With HISS, we obtain for a regular Si-O bond near the interface of SiO2-covered polar GaN faces (1.3 Å into the amorphous SiO2 from interface 1, the Ga face, (0001), of GaN against SiO2, total charge 0, reaction: Si-O + NH3 → Si-NH2 + H-O) (remark: one path at one site in one model; the molecule starts bonded to another atom; not checked against measurements) an energy of the initial state relative to the neutral site alone and NH3 in the gas of -1.52 eV.
Calculations on an O vacancy near the SiO2/Si(001) interface (model 3) (5.7 Å into the amorphous SiO2 from interface 1, total charge 0, reaction: Si-Si + NH3 → Si-NH2 + H-Si) with RPBE (remark: one path at one site in one model; an end point may not be fully relaxed; may include a change elsewhere in the stack; the path dips below its start; not checked against measurements) yield an energy of the initial state relative to the neutral site alone and NH3 in the gas of 0.20 eV.
With r2SCAN+rVV10, we obtain for a regular As-As bond near the Al2O3/As-terminated GaAs(001) interface (1.0 Å into the GaAs from interface 1, the upper As-terminated (001) face of GaAs against Al2O3, total charge 0, reaction: As-As + NH3 → As-NH2 + H-As) (remark: one path at one site in one model; not checked against measurements) an energy of the initial state relative to the neutral site alone and NH3 in the gas of -0.99 eV and an energy of the transition state relative to the neutral site alone and NH3 in the gas of 0.95 eV.